Calculated properties

Q: What does DFT (r2SCAN) give for the (100) surface of BaCaZnBi2 (Cmc21) (7.1 Å film)?
A: The conduction band minimum below the vacuum level is 3.05 eV.

Q: What does HISS give for a sulfur-for-iodine substitution (S_{I}) in a sheet of CaTlTeI (site fraction 1/9) (remark: doubtful)?
A: The conduction band minimum below the vacuum level is 5.72 eV.

Task: estimate the DFT (PBEsol) result for the (11-20) surface of In3GaP2Sb2 (R3m) (6.5 Å film).
Answer: conduction band minimum below the vacuum level 4.61 eV

Q: What does hybrid DFT (HSE06) give for the (10-11) facet of Ag2Cr2TiSe6 (P-31m, no. 162) (8.3 Å thin film)?
A: The conduction band minimum below the vacuum level is 4.98 eV.